Computed values

OH-terminated amorphous HfO2 (6.7 OH nm⁻²), surface O atom (bonded to 3 Hf; 3.7 Å below the adsorbate-free surface's top heavy atom) beside intact adsorbed HCHO, coverage 0.84 per nm² by r2SCAN on r2SCAN+rVV10 geometries (remark: one small patch, and a learned potential made the glass; at best metastable, as a reacted form is lower; a bond of the surface opens) => Bader charge of O (ground state) -1.30 e, Bader charge of O (with the core hole, counting its charge) -0.79 e
hydroxylated α-Al2O3(0001) (15.3 bridging OH/nm²), surface O atom (bonded to H and Al, and to Nb of the adsorbate; donating an H bond to O; 0.8 Å above the adsorbate-free surface's top heavy atom) beside intact adsorbed NbCl5, coverage 0.73 per nm² by r2SCAN on r2SCAN+rVV10 geometries (remark: a bond of the surface opens) => Bader charge of O (ground state) -1.33 e, Bader charge of O (with the core hole, counting its charge) -0.87 e
hexagonal La2O3 (P-3m1), Ge on La's site next to interstitial H, charge +2, atom: O with 1 H at 0.98 Å, 5 La at 2.55 to 2.86 Å and 1 O at 2.80 Å, 1.0 Å from the defect by DFT (r2SCAN) => Bader charge of O (ground state) -1.40 e, change in the Bader charge of O (from the perfect crystal) 0.04 e
α-cristobalite SiO2(101) with 4.9 single silanols per nm², O atom (in C2H6GaO3; bonded to O and Ga; accepting an H bond from O) of the adsorbed product of the step O-GaMe2* + O3 → O-GaMe(OOOMe)* (earlier: GaMe3 binds at O-H and loses Me as CH4), coverage 0.61 per nm² by r2SCAN on r2SCAN+rVV10 geometries (remark: the product may have lower forms) => Bader charge of O (ground state) -0.66 e, Bader charge of O (with the core hole, counting its charge) -0.37 e, adsorbate's gain of Bader electrons with the core hole (which overstates the charge transfer) 0.15
beta-Ga2O3 (C2/m), substitutional sulfur on the oxygen site next to a native gallium interstitial, charge +3, on the Ga site with 4 O at 1.84 to 1.87 Å and the O site with 3 Ga at 1.84 to 1.94 Å by DFT (r2SCAN) => Bader charge of O (one atom 4.7 Å from the defect's centre) -1.29 e, Bader charge of Ga (one atom 5.0 Å from the defect's centre) 1.92 e, Bader charge of Ga (one atom 6.4 Å from the defect's centre) 1.79 e